| Crystal | Space group | Theory | Remark | Formation energy per atom [eV/atom] |
|---|---|---|---|---|
| tetragonal Mo3Gd2O12 | - | r²SCAN | - | -2.7 |
| Zr5NbC5 | C2/m | HSE06 | doubtful: it includes the strain energy of another functional's geometry | -0.9 |
| Ni5Co4 | I4/mmm | PBEsol | - | 0.0 |
| AuAg2In | P-3m1 | PET-OMat-S (machine-learned potential) | - | 0.0 |
| ordered NaInAs0.25P0.75 | P1 | r²SCAN | - | -0.5 |
| SnRu2U2 | P4/mbm | PBEsol+SOC | doubtful: it includes the strain energy of another functional's geometry | -0.3 |
| Ga3Nb4Ta | I4/mcm | r²SCAN | - | -0.4 |
| AuN2Se | P-1 | r2SCAN+rVV10 | doubtful: it includes the strain energy of another functional's geometry | 0.0 |
| Y6GeTe3Se2 | C2/m | r2SCAN+SOC | doubtful: it includes the strain energy of another functional's geometry | -1.7 |
| Cd3SSeTe | P63mc | r²SCAN | - | -0.7 |
| PbSn5O8 | P-1 | HSE06 | doubtful: it includes the strain energy of another functional's geometry | -1.3 |
| NiTa2Zr4Ge2 | Amm2 | PET-OMat-S (machine-learned potential) | - | -0.4 |